Calculated properties

Within ωB97X-D3(BJ), gaseous NbF4(NEtMe)⁺ (doublet, cation of: (ethylmethylamido)tetrafluoroniobium) (remark: the ion is at best metastable) is found to have a shortest central atom–ligand distance d(Nb–F) of 1.807 Å, a max. central atom-ligand distance d(Nb-F) of 1.847 Å, a niobium–nitrogen distance of 2.153 Å, a F-Nb-F bond angle (min.) of 95 °, a widest F–Nb–F angle of 154 ° and a smallest F–Nb–N bond angle of 78 °. gaseous NbF4(OiPr)⁻ (doublet, anion of: tetrafluoro(isopropoxo)niobium) was studied in ωB97X-D3(BJ), where its shortest central atom–ligand distance d(Nb–F) equals 1.909 Å, its max. central atom-ligand distance d(Nb-F) equals 2.004 Å, its niobium–oxygen distance equals 1.939 Å, its F-Nb-F bond angle (min.) equals 89 °, its widest F–Nb–F angle equals 177 ° and its smallest F–Nb–O bond angle equals 89 °.